First-principles data

crystal  symmetry  system  theory  result  lab value
YLu2ScO6  R3  -1% biaxial strain in the (11-20) plane  r2SCAN  atomic volume 14 Å³ per atom  -
WMoTe4  -  free-standing 2D crystal, under an in-plane biaxial strain of +0.8%  LDA  ionization potential 5.1 eV  -
orthorhombic tridymite (SiO2)  C222_1  -2.4% [100] uniaxial strain  PBE  minimum optical phonon frequency ω_min at the Γ point (imaginary modes negative) 56.79 cm^-1; average electronic part of the relative permittivity 2.227; isotropically averaged refractive index n(λ → ∞) 1.492  unstrained SiO2 (amorphous): electronic permittivity = 2.1; unstrained SiO2 (α-cristobalite): refractive index = 1.484 (single value)
SnSiGe2  P3m1  [11-20] axis strained by +2.4%, remaining dimensions unchanged  PET-MAD-S 1.6+D3(BJ) (machine-learned potential)  strain energy per atom 4.454 meV/atom; σ (uniaxial, tension positive) 2.364 GPa  -